Computed values

When tetragonal CsRbAu₂H₆ in I-4m2, tetragonal is calculated with BLYP, the enthalpy of formation is -0.24 eV per atom.

When tetragonal Sc₂TiGaC in P4/mmm, tetragonal is calculated with rVV10 (remark: doubtful: it includes the strain energy of another functional's geometry), the enthalpy of formation is -0.62 eV per atom.

We ran DFT-LDA on MoPt3 in I4/mmm (remark: doubtful: it includes the strain energy of another functional's geometry) and found that its enthalpy of formation is -0.30 eV per atom.

When BaSrGe in F-43m is calculated with PET-OMAD-S (machine-learned potential), the enthalpy of formation is -0.50 eV per atom.

When tetragonal ordered GeSe₀.₈Te₀.₂ in I4/mmm, tetragonal is calculated with r2SCAN+SOC (remark: doubtful: it includes the strain energy of another functional's geometry), the enthalpy of formation is -0.08 eV per atom.

When triclinic CuAgCdGeS₂Te₂ in P1, triclinic is calculated with DFT (PBEsol), the enthalpy of formation is -0.24 eV per atom.

We ran HSE06 hybrid DFT on monoclinic Zr₃C₂ in C2/m, monoclinic (remark: doubtful: it includes the strain energy of another functional's geometry) and found that its enthalpy of formation is -0.92 eV per atom.

We ran PET-OMat-S (machine-learned potential) on rhombohedral Cu₅S₂SeTe₂ in R3m, rhombohedral and found that its enthalpy of formation is -0.11 eV per atom.

We ran HSE06+D3(BJ) on BiSbSe2Te in P21/m and found that its enthalpy of formation is -0.27 eV per atom.

When tetragonal Hf₂MoRu in P4/mmm, tetragonal is calculated with DFT (PBEsol), the enthalpy of formation is -0.37 eV per atom.

We ran r2SCAN meta-GGA on rhombohedral ordered MgSe₀.₂₅Te₀.₇₅ in R3m, rhombohedral and found that its enthalpy of formation is -1.14 eV per atom.

We ran SevenNet-l3i5 (machine-learned potential) on rhombohedral CaCuF₆ in R-3, rhombohedral and found that its enthalpy of formation is -2.19 eV per atom.

We ran WC on hexagonal YHfB₄ in P6/mmm, hexagonal (2 + 2 superlattice) and found that its enthalpy of formation is -0.85 eV per atom.

We ran HSE06 hybrid DFT on tetragonal CuAl₂AsTe₂ in I-4m2, tetragonal and found that its enthalpy of formation is -0.53 eV per atom.

When hexagonal NaBeSb in P-6m2, hexagonal is calculated with HSE06 hybrid DFT (remark: doubtful: it includes the strain energy of another functional's geometry), the enthalpy of formation is -0.23 eV per atom.

When tetragonal Tl₂PtBr₂Cl₄ in I4/mmm, tetragonal is calculated with r2SCAN meta-GGA, the enthalpy of formation is -0.94 eV per atom.